Computed values

Formula & Case & Method & Remark & ¹⁷O C_Q [MHz] \\
\hline
amorphous InGaZnO4 of low density (5.24 g/cm³) & O atom (bonded to 1 In, 1 Ga and 1 Zn at 1.82 to 2.11 Å) (the higher in coupling of 2 such), defect-free, quenched sample 1 & r2SCAN with semicore states & such values missed their lab check; a learned potential made the glass & 4.73 \\